| compound | symmetry | case | theory | γ_surf [J m⁻²] |
|---|---|---|---|---|
| Rb2CaBr4 (rubidium calcium bromide) | C2/m, No. 12 | (001) face, 8.1 Å film | PET-MAD-S 1.6 (machine-learned potential) | 0.19 |